Calculated properties

1. LaSr2SbS2 [P-3m1, #164]: DFT-HSE06 calculated band gap 0.00 eV
2. Th2Ba3Ge3 [P63/mcm, #193]: r2SCAN+rVV10 (remark: the magnetic order is undecided) net spin moment 0.16 Bohr magnetons per atom